DFT results

When the bound N–vacancy pair, with the vacancy on the Sc site, in Al3Sc (scandium trialuminide) (space group Pm-3m) is calculated with r2SCAN meta-GGA (remark: not checked against measurements), the log10 of the vacancies per host atom needed to trap half of the N (100 °C) is -4.6, the log10 of the vacancies per host atom needed to trap half of the N (400 °C) is -2.9 and the log10 of the vacancies per host atom needed to trap half of the N (800 °C) is -2.2. We ran r2SCAN meta-GGA on the bound N–vacancy pair, with the vacancy on the Cu site, in CuAl2 (copper dialuminide) (space group I4/mcm) (remark: not checked against measurements) and found that its log10 of the vacancies per host atom needed to trap half of the N (100 °C) is -4.5, its log10 of the vacancies per host atom needed to trap half of the N (400 °C) is -3.0 and its log10 of the vacancies per host atom needed to trap half of the N (800 °C) is -2.3. We ran PBEsol on rescaled r²SCAN geometries on one nitrogen atom captured by a single vacancy in Rh (elemental rhodium) (space group Fm-3m) (remark: not checked against measurements) and found that its log10 of the vacancies per host atom needed to trap half of the N (100 °C) is -13.7, its log10 of the vacancies per host atom needed to trap half of the N (400 °C) is -7.9 and its log10 of the vacancies per host atom needed to trap half of the N (800 °C) is -5.2. When N trapped at a vacancy of Al in IrAl (space group Pm-3m) is calculated with PBEsol on rescaled r²SCAN geometries (remark: not checked against measurements; the real crystal is probably full of vacancies, unlike this ideal one), the log10 of the vacancies per host atom needed to trap half of the N (100 °C) is -1.5, the log10 of the vacancies per host atom needed to trap half of the N (400 °C) is -0.9 and the log10 of the vacancies per host atom needed to trap half of the N (800 °C) is -0.6. When the bound N–vacancy pair, with the vacancy on the Si site, in IrSi (iridium monosilicide) (space group Pnma) is calculated with RPBE on rescaled r²SCAN geometries (remark: not checked against measurements), the log10 of the vacancies per host atom needed to trap half of the N (100 °C) is -13.3, the log10 of the vacancies per host atom needed to trap half of the N (400 °C) is -7.7 and the log10 of the vacancies per host atom needed to trap half of the N (800 °C) is -5.1. We ran RPBE on rescaled r²SCAN geometries on N trapped at a vacancy of Si in RhSi (space group Pnma) (remark: not checked against measurements) and found that its log10 of the vacancies per host atom needed to trap half of the N (100 °C) is -13.8, its log10 of the vacancies per host atom needed to trap half of the N (400 °C) is -8.0 and its log10 of the vacancies per host atom needed to trap half of the N (800 °C) is -5.4. When N trapped at a vacancy in Ni (space group Fm-3m) (ferromagnetic) is calculated with PBEsol on rescaled RPBE geometries (remark: not checked against measurements), the log10 of the vacancies per host atom needed to trap half of the N (100 °C) is -6.1, the log10 of the vacancies per host atom needed to trap half of the N (400 °C) is -3.7 and the log10 of the vacancies per host atom needed to trap half of the N (800 °C) is -2.6. We ran PBEsol on rescaled r²SCAN geometries on the bound N–vacancy pair, with the vacancy on the Ni site, in Ni3Si (trinickel silicide) (space group Pm-3m) (remark: not checked against measurements) and found that its log10 of the vacancies per host atom needed to trap half of the N (100 °C) is -12.5, its log10 of the vacancies per host atom needed to trap half of the N (400 °C) is -7.4 and its log10 of the vacancies per host atom needed to trap half of the N (800 °C) is -5.0.